Simulation summary

N2O adsorbed on bare MgO(100), coverage 0.71 per nm², intact
functional: rev-vdW-DF2//r²SCAN+rVV10
E_ads (negative for stable adsorption): -0.22 eV

tetragonal Ta5As4 in I4/m, r2SCAN structure
functional: PBEsol
average carrier speed at the Fermi level: 4.07 ×10⁵ m/s

heavily molybdenum-doped β-Ga2O3 (C2/m) with dopants occupying 4.17% of the gallium sites (1.6×10²¹ atoms/cm³), periodic array of neutral dopants, site beside 6 O, at the undoped r2SCAN lattice, no spin-orbit coupling
functional: r²SCAN
remark: not checked against measurements
doping-induced valence band edge shift (aligned at the host cores): -0.034 eV
valence-band-edge spectral weight after doping: 98 %
VBM weight on Mo: 0.1 %
minority-minus-majority spin splitting of the valence band maximum (VBM): 0.021 eV
doping-induced conduction band edge shift (aligned at the host cores): 0.130 eV
remaining spectral weight at the bottom of the conduction band: 95 %

AsH3 on fluorinated alpha-Al2O3(0001) with 15.3 bridge-bonded F per nm², coverage 0.73 per nm², intact
functional: rev-vdW-DF2//r²SCAN+rVV10
remark: not checked against measurements
E_ads (negative for stable adsorption): -0.14 eV

gaseous ZnEt(nPr), name: ethyl(propyl)zinc
functional: r²SCAN-D4//ωB97X-D3(BJ)
remark: this method's mean absolute error is over its lab check's limit
vertical IP: 8.22 eV

HNMe2 adsorbed on chlorinated monoclinic HfO2(-111), with 2.3 terminal Cl and 6.9 bridging Cl per nm², coverage 0.76 per nm², intact
functional: RPBE-D3//r²SCAN+rVV10
remark: not checked against measurements
E_ads (negative for stable adsorption): -0.50 eV

orthorhombic VZrP in Pnma, r2SCAN structure, axes b < a < c
functional: HSE06
average carrier speed at the Fermi level: 4.33 ×10⁵ m/s

hexagonal silicon carbide in P6_3mc, B_Si at a 90° Si-core Shockley partial on the (0001) basal plane, 4H polytype, Burgers vector 1/3⟨1-100⟩, line along ⟨11-20⟩, glide plane (0001), core structure: glide set, with the double-period reconstruction, one defect per 12.3 Å of line
functional: r²SCAN
remark: this method missed its lab check in Si
segregation energy to the dislocation with EF at VBM + 0.48 eV, sign chosen so that positive means attraction: 2.45 eV
segregation energy to the dislocation with EF at VBM + 2.4 eV, sign chosen so that positive means attraction: 0.61 eV

the gas-phase reaction HfCl3(OiPr) → HfCl3 + OiPr
functional: PBE0-D3(BJ)
remark: not checked against measurements
enthalpy of bond dissociation at 298 K: 504.0 kJ mol⁻¹
ΔrS(298 K, 1 bar): 163 J/(mol K)

O vacancy in the near-interface region of SiO2 on strained Si0.5Ge0.5(001) (matched to Si), 2.1 Å into the amorphous SiO2 from interface 2, at a site bonded to 2 Si
functional: HSE06
remark: one site in one model; shallow levels aren't counted
thermodynamically stable charge state for all Fermi levels in the Si0.5Ge0.5 gap: 0.00 e

gas-phase dissociation GeCpMe3 → GeCpMe2 + CH3
functional: r²SCAN-D4//ωB97X-D3(BJ)
remark: not checked against measurements
D_0: 3.11 eV

Si3H8(a) → SiH3SiHSiH3(a) + H(a) on CoSi(100)-Co/Si
functional: RPBE//rev-vdW-DF2
remark: an adsorbate has partly split; it probably has a faster way to split; no saddle was found on the path
energy of the highest point on the proposed path relative to the adsorbed reactant: 0.31 eV

low-density amorphous InGaZnO4 (5.53 g/cm³) containing one interstitial N2 molecule, charge 0, as an N2 molecule, with N bonded to no metal, and N bonded to no metal
functional: r²SCAN
remark: a learned potential made the glass
distance between the two bonded nitrogen atoms: 1.092 Å
highest defect-mode frequency in the harmonic, fixed-host approximation: 2404 1/cm
Bader charge averaged over those N atoms: -0.03 e

(111)-oriented polar orthorhombic Hf0.5Zr0.5O2 (space group Pca2_1) between short-circuited (0001)-oriented ruthenium electrodes, 6 cation planes thick, ordered alloy, hcp Ru strained to fit the film, abrupt single-domain model, polarization counted from cubic fluorite, with 1/2 O added and 1/2 H added for each outermost cation at its top interface, polarized away from the top interface
functional: r²SCAN+rVV10
remark: not checked against measurements
polarisation along the film normal at mid-thickness as a proportion of its bulk value: 89 %

interstitial N segregated to the Al3Sc(111)/WC-structured TaN(0001) interface with Ta termination of the TaN, one solute atom per 0.87 nm², matched at 1:4 surface cells, rotated by 0°, TaN strained by -1.6% and -1.6%
functional: r²SCAN
remark: not checked against measurements; an idealized interface, with no sites tried inside the TaN; the host has moments that may be an artifact; the conductor would break within itself first
surface segregation energy of an interstitial solute from bulk Al3Sc onto the TaN fracture surface (< 0 when bound): -2.17 eV

amorphous oxide of In and Zn in the atomic ratio 2:1, O atom (bonded to 2 In and 1 Zn at 1.99 to 2.05 Å), defect-free, quenched sample 1
functional: LAK on r²SCAN geometries
remark: such values missed their lab check; a learned potential made the glass
¹⁷O quadrupole coupling constant (C_Q): 4.15 MHz